hexagonal boron nitride, N vacancy neighboring H in an interstitial position, using measured cell parameters, net charge 0; r2SCAN meta-GGA (remark: the vacancy's electrons may be shared out unevenly); Bader atomic charge at a single B site (distance to defect centre: 1.2 Å) 2.09 e; average net Bader charge of 2 boron atoms at a distance of 1.8 Å from the defect centre 1.49 e; average net Bader charge of 2 nitrogen atoms at a distance of 2.3 Å from the defect centre -2.22 e; average net Bader charge of 2 nitrogen atoms at a distance of 2.5 Å from the defect centre -2.19 e; Bader atomic charge at a single B site (distance to defect centre: 2.7 Å) 2.22 e; Bader atomic charge at a single B site (distance to defect centre: 2.8 Å) 2.22 e
bare β-Ga2O3(010), B atom (in BCl2; bonded to 2 Cl, and to 2 O of the surface) of reacted BCl3 (split into BCl2 (on Ga and O) and Cl (on Ga)), coverage 0.73 per nm²; r2SCAN on r2SCAN+rVV10 geometries (remark: the surface is metastable, as it has a lower form; other products may be lower); net Bader charge of the boron atom in the ground state 2.22 e; Bader charge on B in the core-hole state, including the charge of the hole 1.34 e; gain in QTAIM electron population of the adsorbate due to the core hole (exaggerates the charge transfer) 0.79
B_Zr substitutional defect in amorphous Zr41Si11N48, mean across local environments, one per site; r2SCAN meta-GGA (remark: a learned potential made the glass); B Bader charge 1.98 e; Bader volume of B 3.2 Å^3; B magnetic moment 0 Bohr magnetons; d_min(B–X), X = any neighbouring atom 1.46 Å
VC (space group Fm-3m), B migration by the interstitial mechanism, at the highest saddle for diffusion in three dimensions, B next to 2 C; r2SCAN meta-GGA (remark: run without spin, though r2SCAN would give the crystal moments); net Bader charge of boron 1.25 e; B Bader volume 3.4 Å^3